Simulation summary

ωB97M-V/SMD//B3LYP-D4 run on first transition state in the aqueous cleavage of the B-O bond of B(OH)2-OSi(OH)3 (a cluster model of borosilicate glass) by water, 1 further explicit water, in pure water, associative path; at this point: B-O forms finished: Wiberg bond index (WBI) for the B-O bond to the departing group = 0.87, IAO charge on the central B atom = 0.92 e, IAO partial charge of the leaving oxygen atom = -0.90 e, B-O WBO (bond being formed) = 0.30
ωB97M-V/SMD//B3LYP-D4 run on the intermediate in the aqueous cleavage of the B-O bond of BF2-OSi(OH)3 (a cluster model of borosilicate glass) by H3PO4, 3 further explicit waters, etchant at 1 mol/L, associative path; at this point: adduct finished: Wiberg bond index (WBI) for the B-O bond to the departing group = 0.81, IAO charge on the central B atom = 1.00 e, IAO partial charge of the leaving oxygen atom = -0.92 e